Computed values

VCrMnGa [No. 216] was studied in r2SCAN, where its DOS(EF) equals 0.15 per eV per atom.
La6FePd2 [P21/c] was studied in r2SCAN, where its DOS(EF) equals 0.98 per eV per atom.